DFT results

compound, space group, case, theory, remark, result
SnSi2Ge3, P6_3mc, "V_Si^{0} center (site 2 of 2), 36-atom simulation cell", TPSS, doubtful, net μ_spin per cell 0.336 Bohr magnetons; largest atomic spin magnetic moment 0.042 Bohr magnetons
rhombohedral potassium metaniobate, R3m, "Ge_Nb center, site fraction 1/7", SOGGA, doubtful, net μ_spin per cell 0.001 Bohr magnetons; largest atomic spin magnetic moment 0.000 Bohr magnetons
Cs2VF4, I4/mmm, "O_F center (next to 1 V), site fraction 1/20", r²SCAN+rVV10, not the ground state, net μ_spin per cell 14 Bohr magnetons
CaTi2O4-type magnesium aluminium oxide, -, "C_O center (next to 3 Al), doped with 6.25% carbon", AK13, -, net μ_spin per cell 1.998 Bohr magnetons; largest atomic spin magnetic moment 0.802 Bohr magnetons
ScAlO3 perovskite, Pnma, "As substituting for O (site 1 of 2), 1 in 24", PBEsol, -, net μ_spin per cell 1 Bohr magnetons; largest atomic spin magnetic moment 0.333 Bohr magnetons
RaSrHfSnO6, F-43m, "In_Hf center, site fraction 1/4", HLE16, doubtful, net μ_spin per cell 0.344 Bohr magnetons; largest atomic spin magnetic moment 0.034 Bohr magnetons
HgGeF6, R-3, "Ag_Hg center, site fraction 1/4", r2SCAN, -, net μ_spin per cell 1 Bohr magnetons; largest atomic spin magnetic moment 0.636 Bohr magnetons
Cd2HgS3, Cm, "V_Cd^{0} center (site 2 of 4), 36-atom simulation cell", PBEsol, doubtful, net μ_spin per cell 0.482 Bohr magnetons; largest atomic spin magnetic moment 0.051 Bohr magnetons